Within ωB97X-D3(BJ), the gas-phase abstraction pathway from HfF4 + H to HfF3 + HF is found to have an entropy of activation at 298 K and 1 bar (doublet pathway, from separated reactants) of -78.7 J/(mol K) and a ZPE correction to the doublet barrier height measured from the isolated reactants of 10.5 kJ/mol.

a shorted capacitor of wurtzite ZnO (0001) between Al(111) electrodes (8 cation planes thick, fcc Al strained to fit the film, single domain) was studied in r²SCAN+rVV10 (remark: not checked against measurements; an electrode reconstructed; an interface reacted; carriers spilled into the film in r2SCAN+rVV10, so barriers and fields reflect a pinned band edge, not the interface), where its out-of-plane polarisation at the film centre normalised to the bulk value equals 100 %.

Within r²SCAN-D4//ωB97X-D3(BJ), gaseous CH2OH (name: hydroxymethyl radical) (remark: not checked against measurements) is found to have a vertical ionisation energy (VIE) of 8.24 eV.

ZnO (P63mc) with Cd on 6.25% of the Zn sites (2.6×10²¹ cm⁻³) (periodic array of neutral dopants, at the undoped r2SCAN lattice, no spin-orbit coupling) was studied in HSE06 on r²SCAN geometries (remark: not checked against measurements), where its electron–dopant scattering potential (rms matrix element × cell volume) for states 0.60 Å⁻¹ apart and 1.05 eV from the band edge equals 49 eV Å³.

A Si atom (bonded to 4 F, and to 2 O of the surface) of intact adsorbed SiF4 on hydroxylated monoclinic HfO2 (-111) facet with 2.3 terminal OH and 2.3 μ-OH groups per nm² (adsorption density 0.76 nm⁻²) was studied in HSE06 ΔSCF on r²SCAN+rVV10 geometries (remark: not checked against measurements), where its ΔBE(Si 2p3/2) vs. gas-phase SiF4 (reference Si bonded to 4 F) equals -3.47 eV.

Within HSE06, an interstitial Na atom (Na(i)) in CuAu-ordered GaAlAs2 (atomically ordered alloy) (remark: a lower state may be missing; a further charge may be stable; this method missed its lab check) is found to have a highest stable defect charge state of 1 e and a lower limit of the stable charge states of 0.00 e.

Within scalar-relativistic MP2, an isolated neutral Rb–Pd atom pair (lowest-lying state found, central collision (b = 0), energy in the centre-of-mass frame) (remark: not checked against measurements) is found to have a distance of closest approach at 1 eV of 1.929 Å, a distance of closest approach at 3 eV of 1.809 Å, a distance of closest approach at 10 eV of 1.614 Å, a distance of closest approach at 30 eV of 1.396 Å, a distance of closest approach at 100 eV of 1.137 Å and a distance of closest approach at 300 eV of 0.909 Å.

The vacancy–Si complex (V(Ga)–Si(Ga)) in GaN (charge -1, spin 1/2, about C1 symmetry, nucleus: Si with 4 N at 1.69 to 1.81 Å, part of the defect, 5.15 Å from the atom with the most spin) was studied in DD-PBE0 on HSE06 geometries, where its site spin magnetisation (Voronoi-cell integration) equals 0.000 electrons.

The H–B complex (H(i)–B(Si)) in quartz (SiO2) (P3221) (charge 0, C1 symmetry, atom: the defect's B, with 3 O as neighbours) was studied in r2SCAN, where its Einstein frequency along the stiffest axis (all other atoms fixed) equals 1133 cm^-1, its single-atom vibrational frequency along the axis of intermediate stiffness with all other atoms frozen equals 1092 cm^-1 and its lowest vibrational wavenumber from the single-atom partial Hessian (all other atoms frozen) equals 534 cm^-1.

An O atom (bonded to 2 Ga and 1 Zn; 2.68 Å from the defect) at an O vacancy holding one H (charge +1; as H on metal; the missing O was bonded to 1 In and 2 Ga; nearest metals Ga at 1.9 Å, Ga at 1.9 Å, In at 2.7 Å, Zn at 3.4 Å and In at 3.5 Å) in amorphous In-Ga-Zn-O (In:Ga:Zn = 1:3:2) was studied in HSE06 on r²SCAN geometries (remark: such values missed their lab check; a learned potential made the glass), where its ¹⁷O NMR quadrupolar coupling parameter C_Q equals 4.57 MHz.

Butanal adsorbed on clean molybdenum (110) surface (1.12 nm² surface unit cell) was studied in RPBE//r²SCAN+rVV10 (remark: not checked against measurements), where its molecular ΔE_ads (negative for binding) equals -1.01 eV.

Within LAK on r²SCAN geometries, an In atom (neighbours O at 2.06, 2.11, 2.14, 2.20 and 2.24 Å; nearest metal Zn at 2.94 Å; 4.86 Å from the defect) at an O vacancy (charge +1; the missing O was bonded to 1 In and 2 Ga; nearest metals Ga at 1.5 Å, Ga at 1.8 Å, In at 2.2 Å, Ga at 3.4 Å and In at 3.4 Å) in amorphous In-Ga-Zn oxide (In:Ga:Zn = 1:4:1) (remark: a learned potential made the glass; this form is never the stable one in HSE06) is found to have a s-orbital spin population in the atom's PAW sphere of 0.001 electrons, a p-electron spin moment of the atom within its PAW sphere of 0.001 electrons and a d spin density integrated over the atom's PAW sphere of 0.001 electrons.

gaseous MgF2 (name: magnesium difluoride) was studied in ωB97X-D3(BJ), where its Mg(center)–F(ligand) distance equals 1.752 Å and its θ(F–Mg–F) equals 180 °.

Within transition-state theory on HSE06-D3(BJ)//r²SCAN+rVV10, the reaction O-[C3H9Si]* + Ru(EtCp)2 → O-Ru(EtCp)* + [C3H9Si]EtCp (Ru(EtCp)2 = bis(ethylcyclopentadienyl)ruthenium) at a full inhibitor layer of (dimethylamino)trimethylsilane (bound by SiMe3(NMe2) + H* → SiC3H9* + C2H7N; 3.4 per nm²), less one molecule per cell, on amorphous InGaZnO4 with 6.9 OH per nm² (1.16 nm² cell, gas at 10 Pa) (remark: not checked against measurements; from a constrained structure, not a true saddle; one patch of a glass that a learned potential made; the final products' energy is unknown; the slab has a lower form; with estimated vibrations) is found to have a log10 of the site-normalized net reaction rate in s⁻¹ at 150 °C, with competing channels neglected of -68.0, a log10 of the site-normalized net reaction rate in s⁻¹ at 250 °C, with competing channels neglected of -55.3 and a log10 of the site-normalized net reaction rate in s⁻¹ at 350 °C, with competing channels neglected of -46.7.

an isolated neutral Mo–Os atom pair (lowest potential curve found, separated-atom asymptote set to zero) was studied in scalar-relativistic MP2 (remark: not checked against measurements), where its interaction energy at a separation of 0.45 Å equals 5100.4 eV, its interaction energy at a separation of 0.5 Å equals 3595.3 eV, its interaction energy at a separation of 0.6 Å equals 1921.0 eV, its interaction energy at a separation of 0.7 Å equals 1100.4 eV, its interaction energy at a separation of 0.8 Å equals 644.0 eV and its interaction energy at a separation of 0.9 Å equals 378.1 eV.

Within RPBE-D3//r²SCAN+rVV10, Ta(NMe2)5 adsorbed on bare Si(100), with buckled dimers (p(2×2)) (adsorbed without dissociation, 0.85/nm²) (remark: the same calculation in r2SCAN+rVV10 missed its lab check; partly dissociated, with a bond stretched by over 18%; at best metastable, as a reacted form is lower in r2SCAN+rVV10) is found to have an Ead (negative values indicate attraction to the surface) of -1.63 eV.

Within HSE06, a Pt-for-Hf substitution (Pt(Hf)) in HfZrO4 (Pc) (ordered alloy, lowest-energy configuration for each charge state) (remark: not checked against measurements) is found to have a (-1/0) level relative to the valence band maximum of 2.89 eV, a pressure coefficient of the energy separation from the VBM up to the (0/-1) level of -2 meV/GPa and a pressure coefficient of EC − ε(0/-1) of 13 meV/GPa.

Within ωB97M-V/SMD//B3LYP-D4, the aqueous cleavage of the Si-O bond of SiH(SiH3)2-OH (a cluster model of silicon) by HF with H3O⁺ (associative reaction path, 1 M etchant as a preformed complex, 3 added explicit waters) (remark: this method missed its lab check; no saddle was found, so a constrained structure stands in for it) is found to have an Eel(TS2, Si–O cleavage) − Eel(separated reactants) of -31.0 kJ/mol.

Pt on Si's site in 3C-SiC (F-43m) was studied in r2SCAN (remark: this charge state isn't settled), where its QTAIM charge of the Pt atom with the defect in the 0 charge state equals 0.32 e.

Within HSE06 + Boltzmann transport with a constant mean free path, LiNi2Si (Fm-3m) (r2SCAN structure) (remark: the same calculation in r2SCAN missed its lab check) is found to have an apparent carrier conc. n_Hall at 295 K (from magnitude of avg. RH) of 53.5 ×10²² cm⁻³ and a Hall mobility per nanometre of carrier mean free path (T = 295 K) of 0.184 cm2/V·s.

Within r²SCAN+rVV10, the reaction Si-O + HF → Si-F + H-O of one molecule with one Si-O bond in Si36F8O68 model of FSG (SiOF) containing 7 atom % F (single bond of length 1.62 Å chosen for a low saddle-point energy, nearest neighbours 1 F and 3 O for the attacked Si and 2 Si for the leaving O, angle at the latter 122°) (remark: this method missed its lab check on reaction energies; the glass is a bond-switching model; the attacked bond doesn't fully break) is found to have a Gibbs free energy of reaction at 25 °C with each gas at 1 bar of 0.27 eV, a Gibbs free energy of reaction at 400 °C with each gas at 1 bar of 0.80 eV and a Gibbs free energy of reaction at 900 °C with each gas at 1 bar of 1.47 eV.

the ScSi(111) surface (Cmcm) (outer planes as cut: Sc/Sc/Si/Si at depths of 0.0/0.6/0.7/2.5 Å, axes: 4.0 × 9.9 × 3.7 Å) was studied in rev-vdW-DF2 (remark: not checked against measurements), where its surface energy per unit area (at mid-range chemical potentials) equals 2.23 J/m^2, its surface energy per unit area (Si-poor limit) equals 1.91 J/m^2 and its surface energy per unit area (Si-rich limit) equals 2.55 J/m^2.

Within scalar-relativistic ωB97M-V, an isolated pair of neutral Cr and Kr atoms (lowest electronic state found, relative to the separate atoms) (remark: not checked against measurements) is found to have an interaction energy at a separation of 2 Å of 2.544 eV, an interaction energy at a separation of 2.2 Å of 1.317 eV, an interaction energy at a separation of 2.4 Å of 0.673 eV, an interaction energy at a separation of 2.6 Å of 0.374 eV, an interaction energy at a separation of 2.8 Å of 0.227 eV and an interaction energy at a separation of 3 Å of 0.149 eV.

the gas-phase ligand exchange Ir(EtCp)(chd) + Al(CH3)3 → Ir(CH3)(chd) + Al(EtCp)(CH3)2 (chd: 1,3-cyclohexadiene) was studied in r²SCAN-D4//ωB97X-D3(BJ) (remark: not checked against measurements), where its singlet TS enthalpy at 298 K with respect to the isolated reactants (step 1 of 2) equals 74.8 kJ/mol.

Within HSE06 on r²SCAN geometries, a Ga atom (neighbours O at 1.85, 1.86 and 1.92 Å; nearest metal Zn at 2.85 Å; 1.82 Å from the defect) with the most spin in its sphere at an O vacancy (charge +1; the missing O was bonded to 2 Ga and 1 Zn; nearest metals Zn at 1.8 Å, Ga at 1.8 Å, Ga at 2.9 Å, Ga at 3.2 Å and Ga at 3.2 Å) in amorphous In-Ga-Zn-O (In:Ga:Zn = 1:2:1) (remark: a learned potential made the glass; this form is never the stable one in HSE06) is found to have a s-orbital spin population in the atom's PAW sphere of 0.119 electrons, a p-electron spin moment of the atom within its PAW sphere of 0.126 electrons and a d spin density integrated over the atom's PAW sphere of 0.008 electrons.

Within r²SCAN+rVV10, an F atom (bonded to 2 Zr of the surface) of reacted F2 (split into 2 × F (on Zr)) on bare monoclinic ZrO2(-111) (coverage 0.75 per nm²) (remark: other products may be lower) is found to have a shortest adsorbate–surface F–Zr distance of 2.14 Å, a longest adsorbate–surface F–Zr bond of 2.36 Å and a vertical distance above the highest heavy atom of the adsorbate-free surface of 0.3 Å.

the aqueous cleavage of the Si-O bond of Si(OH)3-OPO(OH)2 (a cluster model of phosphosilicate glass) by HF with H3O⁺ (associative reaction path, 1 M etchant as a preformed complex, 3 added explicit waters) was studied in ωB97M-V/SMD//B3LYP-D4 (remark: this method missed its lab check), where its Gibbs free energy of the reactant complex relative to the separated reactants at 25 °C equals 5.2 kJ/mol, its ΔG_TS1 vs. isolated reactants (Si–F bond making plus 2 H transfers, T = 25 °C) equals 31.8 kJ/mol, its Gibbs free energy at 25 °C of adduct intermediate Int1 referenced to the infinitely separated reactants equals -16.2 kJ/mol, its Gibbs free energy of the second transition state (H transfer) relative to the separated reactants at 25 °C equals -1.8 kJ/mol, its relative Gibbs energy of the adduct INT2 (25 °C, separated reactants as zero) equals -12.1 kJ/mol and its ΔG(TS3, Si–O cleavage) vs. separated reactants at 25 °C equals -4.1 kJ/mol.

Within ωB97M-V//ωB97X-D3(BJ), anion dissociation (SnFCl⁻ → SnF + Cl⁻, gas phase) (remark: not checked against measurements) is found to have a 0 K dissociation energy of 1.79 eV.

The reaction HfCl4 → HfCl3* + Cl* at a full inhibitor layer of butanethiol (bound by BuSH → C4H9S* + H*; 2.5 per nm²) on clean TiC(100) (1.21 nm² surface unit cell) was studied in r²SCAN+rVV10 (remark: not checked against measurements; an unconfirmed saddle), where its energy of the transition state with respect to the separated reactants equals -1.57 eV, its Ea from the adsorbed state equals 1.00 eV and its increase in TS energy caused by the inhibitor, relative to the uninhibited surface, each at its best site equals -0.48 eV.

HCl adsorbed on the clean NiAl(110) surface (adsorbed without dissociation, 1.08/nm²) was studied in r²SCAN+rVV10 (remark: this method missed its lab check), where its Ead (negative values indicate attraction to the surface) equals -0.24 eV.

hydrogen interstitial defect in a-In-Zn-O, In/Zn = 2/1 (number of atoms: 168, sample index: 6) was studied in HISS + transition-state theory with r²SCAN prefactors (remark: a learned potential made the glass; the activation energy is too high, to judge by measurements), where its activation energy of the defect's diffusivity at charge +1, 100 to 400 °C equals 1.01 eV and its log10 of the diffusion prefactor in cm²/s (charge +1, 100 to 400 °C) equals -2.1.

the bond scission of adsorbed SiIOH that gives OH* and SiI* on Si-terminated WSi2(112) with the tetragonal crystal structure was studied in rev-vdW-DF2 (remark: not checked against measurements), where its surface reaction energy ΔE, each adsorbate in its own cell equals -0.26 eV.